DFT results

| Crystal | Space group | Case | Theory | Remark | Result |
|---|---|---|---|---|---|
| Rb$_{2}$I$_{3}$BrF$_{2}$ | Amm2 | Amm2-ordered, unlike-pair fraction 0% | SOGGA | - | hole effective mass (harmonic mean over directions) 1.068 m0 |
| Na$_{2}$Nb$_{2}$Se$_{3}$O | P3m1 | - | DFT-PBEsol | doubtful | hole effective mass (harmonic mean over directions) 0.934 m0 |
| CsH2O8P2Sc | P2_1/c, No. 14 | - | r2SCAN+D3(BJ) | - | hole effective mass (harmonic mean over directions) 2.652 m0 |
| Sc$_{2}$Si$_{4}$O$_{11}$ | P$\bar{1}$ | uniaxially strained by +0.8% along [100] | DFT (LDA) | doubtful | hole effective mass (harmonic mean over directions) 5.834 m0 |
| Li3NbS2Se2 | Cmm2 | - | SOGGA | doubtful | hole effective mass (harmonic mean over directions) 1.738 m0 |
| Li2GeCl4 | I4/mmm | - | BEEF-vdW | - | hole effective mass (harmonic mean over directions) 0.296 m0 |
| La$_{2}$CAt$_{2}$ | P$\bar{3}$m1 | - | rev-vdW-DF2 | doubtful: the gap is so narrow that the bands may be inverted | hole effective mass (harmonic mean over directions) 1.524 m0 |
| HfS$_{3}$ | P2$_{1}$/m | uniaxially strained by +1.5% along [100] | r2SCAN+D3(BJ) | doubtful | hole effective mass (harmonic mean over directions) 0.847 m0 |
| C12H14Cl2P2O8 | P-1 | - | DFT (LDA) | - | hole effective mass (harmonic mean over directions) 2.963 m0 |
| Kr | Fm$\bar{3}$m | at 4 GPa | r2SCAN+D3(BJ) | doubtful | hole effective mass (harmonic mean over directions) 1.144 m0 |
| Cs$_{4}$Ag$_{2}$PAs | Amm2 | +1.6% (100) biaxial strain, out-of-plane dimension fixed | DFT-PBEsol | - | hole effective mass (harmonic mean over directions) 1.026 m0; elastic strain energy 2.236 meV atom⁻¹; average in-plane stress (tensile positive) 0.678 GPa |
| BaSrTi$_{2}$Sn$_{4}$O$_{12}$ | I4mm | under biaxial strain of +2% in the (001) plane | DFT-PBEsol | - | hole effective mass (harmonic mean over directions) 1.183 m0; elastic strain energy 6.334 meV atom⁻¹; average in-plane stress (tensile positive) 4.335 GPa |
| M-type LuTaO$_{4}$ | - | under biaxial strain of +2% in the (100) plane | DFT (r2SCAN) | - | hole effective mass (harmonic mean over directions) 1.717 m0; elastic strain energy 8.817 meV atom⁻¹; average in-plane stress (tensile positive) 6.193 GPa |
| MgBePbGeAs$_{4}$ | C2 | - | DFT (r2SCAN) | - | hole effective mass (harmonic mean over directions) 0.146 m0 |
| InAlO$_{3}$ | R3c | under biaxial strain of -1% in the (0001) plane | DFT (r2SCAN) | - | hole effective mass (harmonic mean over directions) 2.349 m0; elastic strain energy 3.223 meV atom⁻¹; average in-plane stress (tensile positive) -5.141 GPa |
| CsRb$_{3}$P$_{2}$Br$_{10}$ | Pmm2 | at 0.5 GPa | r2SCAN+D3(BJ) | - | hole effective mass (harmonic mean over directions) 1.597 m0 |
| Y$_{3}$Sc$_{3}$Ta$_{2}$O$_{14}$ | C2 | - | mBJ | - | hole effective mass (harmonic mean over directions) 2.224 m0 |
| MgCd$_{2}$Hg$_{2}$Se$_{5}$ | R3m | - | EV93 | - | hole effective mass (harmonic mean over directions) 0.187 m0 |
| C6H14N2Te10 | P-1 | - | optB86b-vdW | doubtful | hole effective mass (harmonic mean over directions) 1.219 m0 |
| MgCu$_{2}$SiS$_{2}$Se$_{2}$ | C2 | - | DFT (r2SCAN) | - | hole effective mass (harmonic mean over directions) 0.607 m0; Voigt–Reuss–Hill shear modulus 29.27 GPa; Hill Young's modulus E$_{H}$ 77.53 GPa; ν$_{H}$ 0.325; v$_{L}$ (polycrystal) 5.219 km/s |
| C$_{6}$H$_{12}$N$_{2}$Te$_{4}$ | P$\bar{1}$ | - | rMGGAC | - | hole effective mass (harmonic mean over directions) 0.962 m0; optical transition energy (median) 4.939 eV |
| ordered Hg$_{0.25}$Zn$_{0.75}$S | P3m1 | under biaxial strain of -1% in the (0001) plane | TASK | - | hole effective mass (harmonic mean over directions) 0.630 m0 |
| MgZn6S6Se | R3m | at 1.5 GPa | SG4 | - | hole effective mass (harmonic mean over directions) 0.420 m0 |
| Sr$_{3}$GeO$_{5}$ | P$\bar{4}$3m | - | DFT (r2SCAN) | doubtful | hole effective mass (harmonic mean over directions) 1.518 m0 |
| AlAsSiS | P3m1 | under biaxial strain of -0.5% in the (0001) plane | rev-vdW-DF2 | - | hole effective mass (harmonic mean over directions) 0.432 m0; optical transition energy (median) 4.512 eV; elastic strain energy 0.523 meV atom⁻¹; average in-plane stress (tensile positive) -0.713 GPa |
| PbSrTi$_{2}$O$_{6}$ | P4/mmm | - | DFT (r2SCAN) | doubtful | hole effective mass (harmonic mean over directions) 1.410 m0 |
| Cs$_{2}$AuSb | Cmcm | - | r2SCAN+D3(BJ) | - | hole effective mass (harmonic mean over directions) 1.222 m0 |
| B$_{2}$Sc$_{3}$N$_{4}$P | I$\bar{4}$m2 | - | rMS-RPBEl | - | hole effective mass (harmonic mean over directions) 0.682 m0 |
| PbZrO$_{3}$ | Amm2 | - | optB88-vdW | - | hole effective mass (harmonic mean over directions) 0.614 m0 |
| PbCd$_{3}$SeTe$_{3}$ | Pmm2 | under biaxial strain of -0.5% in the (001) plane | DFT (r2SCAN) | doubtful: two programs disagree under PBEsol | hole effective mass (harmonic mean over directions) 0.972 m0 |
| CAuClSe | Cmcm | - | TASK | - | hole effective mass (harmonic mean over directions) 1.301 m0 |
| C2H6N10O2 | P-1 | - | r2SCAN+D3(BJ) | doubtful | hole effective mass (harmonic mean over directions) 4.897 m0 |